Calculated properties

r2SCAN+rVV10 gives Ga2SnTe (#122) a bulk modulus B_0 of 47 GPa.